## reaction SiI₂N(C(CH₃)(NCH(CH₃)₂))(CH(CH₃)₂)* → SiIN(C(CH₃)(NCH(CH₃)₂))(CH(CH₃)₂)* + I* on Ni/Si-terminated NiSi(010) (axes b < a < c)
rev-vdW-DF2 results
Si-I bond length in the transition state (breaking bond): 3.01 angstrom
absolute value of the transition-state imaginary frequency, frozen slab: 68 cm⁻¹
transition-state net Bader charge of the adsorbate: -1.59 e
ΔE_ZPE‡ for the forward reaction: -0.02 eV